Computed values

crystal; system; functional; result
[Zr(C2H5O2)(OH)3(H2O)] in aqueous solution; "distorted octahedral, singlet, ligand bound by 1 alcohol O and 1 alcohol OH, protonated at coordinated alcohol O; ligand, in any protonation state: ethylene glycol"; B3LYP-D4/C-PCM with no outer waters; "bond length from Zr to the ligand's alcohol O 2.041 Å; bond length from Zr to the ligand's alcohol OH 2.369 Å; smallest Zr–O bond length to a hydroxido ligand 2.019 Å; maximum Zr–O bond length to a hydroxide ligand 2.031 Å; Zr–OH2 bond length 2.388 Å"
[Zr(C4H4O6)(H2O)6]2+ cation in aqueous media; "square antiprismatic, singlet, ligand bound by 1 alcohol O and 1 carboxyl O, protonated at alcohol O and carboxyl O; ligand, in any protonation state: L-tartrate"; B3LYP-D4/C-PCM with no outer waters; "bond length from Zr to the ligand's alcohol O 1.998 Å; zirconium–carboxyl oxygen bond length 2.148 Å; d_min(Zr–OH2) 2.263 Å; maximum Zr–O distance to coordinated water 2.317 Å"